DFT results

When Fe6TeO12 (space group R-3) is calculated with LDA+U, the spin-spiral rotation angle per unit length (generalized Bloch theorem) is 296 ° per nm.

We ran LDA+U on ZnFeIn2Ga2O7N (space group P3m1) and found that its spin-spiral rotation angle per unit length (generalized Bloch theorem) is 724 ° per nm.

When cubic CrN is calculated with LDA+U, the spin-spiral rotation angle per unit length (generalized Bloch theorem) is 0 ° per nm.

We ran LDA+U on nickel iron oxide (NiFe2O4) (space group C2/m) and found that its spin-spiral rotation angle per unit length (generalized Bloch theorem) is 173 ° per nm.

When Mg11Ni2Mn7Ge10O40 (space group R-3m) is calculated with LDA+U, the spin-spiral rotation angle per unit length (generalized Bloch theorem) is 387 ° per nm.

We ran LDA+U on copper iron titanium oxide (Cu4FeTiO6) (space group Cm) and found that its spin-spiral rotation angle per unit length (generalized Bloch theorem) is 423 ° per nm.

When iron molybdenum oxide (Fe2MoO6) (space group R3m) is calculated with LDA+U, the spin-spiral rotation angle per unit length (generalized Bloch theorem) is 366 ° per nm.

When orthorhombic MnNiGe is calculated with DFT (LDA), the spin-spiral rotation angle per unit length (generalized Bloch theorem) is 0 ° per nm.

When Mn3V2O8 (space group Cmce) is calculated with LDA+U, the spin-spiral rotation angle per unit length (generalized Bloch theorem) is 0 ° per nm.

When intermetallic Mn3Co4Ga5 (space group P2/m) is calculated with DFT (LDA), the spin-spiral rotation angle per unit length (generalized Bloch theorem) is 0 ° per nm.

When molybdenum oxide (Mo8O21) (space group R-3m) is calculated with LDA+U, the spin-spiral rotation angle per unit length (generalized Bloch theorem) is 215 ° per nm.

When sodium iron molybdenum oxide (NaFeMoO5) (space group P3m1) is calculated with LDA+U, the spin-spiral rotation angle per unit length (generalized Bloch theorem) is 362 ° per nm.